We ran r²SCAN on Sr4GdBiO8 in P2/m and found that its antiferromagnetic transition temperature is 3.4 K, its mean-field critical temperature is 8.4 K, its Weiss temperature θW is -8.4 K, its bandwidth of spin-wave excitations is 0.62 meV, its maximum spin-wave velocity is 0.31 km/s and its slowest magnon speed is 0.14 km/s.